First-principles data

LDA gives BaP₂Pd₂Y [P3̄m1, trigonal] a density of states within about 0.2 eV of the Fermi level of 0.240 states/eV per atom.

PBEsol gives GaSr [C2/m, monoclinic] a volume of 33.0 Å³/atom.